First-principles data

[r2SCAN meta-GGA] ordered CaSe0.5S0.5 (space group R-3m, #166): electron effective mass m* = 0.42 m_0
[r2SCAN+rVV10] Sr4Bi2O (space group I4mm, #107): electron effective mass m* = 0.26 m_0
[r2SCAN meta-GGA] BaSrBiTaO6 (space group Pc, #7): electron effective mass m* = 0.91 m_0
[r2SCAN meta-GGA] indium disilicate (In2Si2O7) (space group C2/m, #12): electron effective mass m* = 0.39 m_0
[r2SCAN meta-GGA] indium monotelluride (InTe) (space group P63/mmc, #194): electron effective mass m* = 0.26 m_0 [experimental value: InTe (tetragonal, I4/mcm): electron mass = 0.09 m_e]
[r2SCAN meta-GGA] ZrBrCl (space group C2/m): electron effective mass m* = 1.04 m_0
[r2SCAN meta-GGA] GaSi3P (space group R3m, #160): electron effective mass m* = 0.34 m_0
[r2SCAN+U] FeRhO3 (space group R-3, #148): electron effective mass m* = 4.85 m_0
[r2SCAN+rVV10, without spin-orbit coupling] Li2BaP2 (space group I4/mmm, #139): electron effective mass m* = 0.43 m_0
[r2SCAN+rVV10] InSb2S4I (space group C2/m, #12): electron effective mass m* = 0.43 m_0
[r2SCAN+rVV10] BS (space group P42/m): electron effective mass m* = 0.52 m_0
[r2SCAN+D4] YCuTe2 (space group P21/m, #11): electron effective mass m* = 0.55 m_0
[r2SCAN meta-GGA] BiCdAsBr2 (space group P3m1): electron effective mass m* = 0.11 m_0
[r2SCAN meta-GGA] BaCd2P2 (space group P-3m1, #164): electron effective mass m* = 0.19 m_0
[HSE06 with spin-orbit coupling where it matters] CsCaICl2 (space group Cmcm, #63), carriers: both: electron effective mass m* = 0.63 m_0
[r2SCAN meta-GGA] BiGeSbO6 (space group P312): electron effective mass m* = 0.45 m_0
[r2SCAN+D4] GaSeCl (space group Pnnm, #58): electron effective mass m* = 0.33 m_0
[r2SCAN meta-GGA] CsV2SbO8 (space group P21/c, #14): electron effective mass m* = 3.77 m_0
[r2SCAN meta-GGA] Li2ZnO2 (space group P-4m2, #115): electron effective mass m* = 0.50 m_0
[r2SCAN meta-GGA] YAgO2 (space group P63/mmc, #194): electron effective mass m* = 0.65 m_0
[r2SCAN+rVV10] Cr2Se2ICl (space group Pmm2, #25): electron effective mass m* = 0.60 m_0
[r2SCAN meta-GGA] Si3H2S (space group C2/m, #12): electron effective mass m* = 0.52 m_0
[r2SCAN meta-GGA] PbYCuSe3 (space group Cmcm): electron effective mass m* = 0.59 m_0
[HSE06 with spin-orbit coupling where it matters] sodium yttrium oxide (NaYO2) (space group P63/mmc, #194), carriers: electrons: electron effective mass m* = 0.45 m_0
[r2SCAN meta-GGA] Li2MgHgSb2 (space group I-42d, #122): electron effective mass m* = 0.25 m_0
[r2SCAN+rVV10] LiTiCoSn (space group F-43m, #216): electron effective mass m* = 3.81 m_0
[r2SCAN meta-GGA] Ba2HgWO6 (space group I-42m, #121): electron effective mass m* = 0.59 m_0
[r2SCAN meta-GGA] K2ZrV2O8 (space group P-3, #147): electron effective mass m* = 2.46 m_0
[r2SCAN meta-GGA] monoclinic sodium antimony disulfide: electron effective mass m* = 0.46 m_0
[r2SCAN+rVV10] MgHg2MnTe4 (space group I-42m, #121): electron effective mass m* = 0.14 m_0
[r2SCAN+rVV10] KSn2I5 (space group I4/mcm, #140): electron effective mass m* = 0.31 m_0
[r2SCAN meta-GGA] Sr2CaWO6 (space group I4/m, #87): electron effective mass m* = 1.03 m_0